CuPt$_3$ (11-20) surface (R-3m, no. 166), 6.8 Å thick layer
functional: DFT (PBEsol)
work function: 4.98 eV

Ge$_6$SiC (010) surface (Cm, no. 8), 9.4 Å thick layer
functional: DFT (PBEsol)
surface energy: 0.76 J/m2

PtBa$_2$ (11-20) surface (R-3m, no. 166), 13.5 Å thick layer
functional: DFT (r2SCAN)
mean distance to the nearest neighbour: 3.043 Å
distance between the film's outermost nuclei: 11.32 Å
shortest distance between two atoms: 2.973 Å

Ga$_5$Rh$_6$Sc (010) surface (Cmmm, no. 65), 19.2 Å thick layer
functional: MS0
work function: 4.95 eV

SnSi$_4$CGe$_4$ (I-4m2, no. 119), $\mathrm{B_{C}}$ center, 1-in-5 replacement
functional: SevenNet-l3i5 (machine-learned potential)
substitution energy: -1.28 eV

MgGeP$_2$ (I-42d, no. 122), $\mathrm{In_{Mg}}$ center, 1-in-10 replacement
functional: DFT (r2SCAN)
lattice constant a: 5.755 Å
lattice constant c: 10.71 Å
mean distance from the doped site to its 4 nearest neighbours: 2.573 Å
change in volume per atom: 0.534 %

UNi4Zn (F-43m), Lu substituting for U, 1 in 4
functional: PBEsol+SOC
substitution energy: -0.87 eV

YMg$_2$Sr (P4/mmm, no. 123)
functional: r²SCAN+SOC
density of states within about 0.4 eV of the Fermi level: 0.872 states/eV per atom

NdO$_2$ (C2/m, no. 12)
functional: HISS
largest spin moment on one atom: 2.889 μB

BiSc$_5$ (100) surface (Cmmm, no. 65), 8.9 Å thick layer
functional: DFT (PBEsol)
computed band gap: 0.00 eV

CoFe$_7$ (11-20) surface (P-6m2, no. 187), 3.6 Å thick layer
functional: DFT (PBEsol)
remark: doubtful: the cells may differ in a second way, such as a distortion that only some of them made, so their differences needn't come from the stated change
magnetic moment: 2.65 μB/atom

AuIr$_2$Ta$_2$ (P4/mbm, no. 127)
functional: optB86b-vdW
density of states within about 0.4 eV of the Fermi level: 0.606 states/eV per atom

Cu$_2$MgGeSe$_4$ (I-42m, no. 121)
functional: HISS
computed band gap: 1.74 eV

tistarite (Ti$_2$O$_3$)
functional: rVV10
density of states within about 0.4 eV of the Fermi level: 0.608 states/eV per atom

Sr4Pd4Au4As4BiSb3 (I4mm)
functional: hybrid DFT (HSE06)
density of states within about 0.4 eV of the Fermi level: 0.343 states/eV per atom
energy of mixing from SrPdAuAsSb and SrPdAuAsBi in the P4/nmm structure: -2.483 meV/atom

InRh$_2$Si (P4/mmm, no. 123), neutral $\mathrm{Si_{In}}$ center, 32-atom supercell, referenced to the pure elements
functional: DFT (r2SCAN)
formation energy: 1.05 eV

MgHg2S3 (Imm2), In substituting for Hg, 1 in 10
functional: rVV10
remark: doubtful: it includes the strain energy of another functional's geometry
substitution energy: -0.76 eV

ordered Ga$_{0.125}$Al$_{0.875}$N (Amm2, no. 38), neutral $\mathrm{V_{N}}$ center (site 1 of 6), 48 atoms per supercell
functional: DFT (r2SCAN)
net spin moment of the cell: 1 μB
largest spin moment on one atom: 0.091 μB

Cu$_4$Sc$_3$Si$_2$ (10-10) surface (P-62m, no. 189), 21.9 Å thick layer
functional: hybrid DFT (HSE06)
remark: doubtful: it includes the strain energy of another functional's geometry
surface energy: 1.89 J/m2

RhCr$_2$N (11-20) surface (R3m, no. 160), 5.4 Å thick layer
functional: hybrid DFT (HSE06)
remark: doubtful
computed band gap: 0.00 eV

Sc$_6$Mg$_2$N (111) surface (Fm-3m, no. 225), 5.2 Å thick layer
functional: DFT (r2SCAN)
surface energy: 1.29 J/m2

Hf2Nb2C3 (C2/m), (001) surface, 10.7 Å film
functional: hybrid DFT (HSE06)
remark: doubtful: it includes the strain energy of another functional's geometry
surface energy: 2.47 J/m2

AlGa$_3$PAs$_3$ (P3m1, no. 156), neutral $\mathrm{V_{Ga}}$ center (next to 3 As and 1 P), 32 atoms per supercell
functional: DFT (r2SCAN)
remark: doubtful: the moment doesn't fit the electron count, so bands are partly filled on this k-mesh
net spin moment of the cell: 1.104 μB
largest spin moment on one atom: 0.350 μB

SnNbTa (100) surface (I4mm, no. 107), 5.3 Å thick layer
functional: DFT (PBEsol)
density of states within about 0.2 eV of the Fermi level: 0.978 states/eV per atom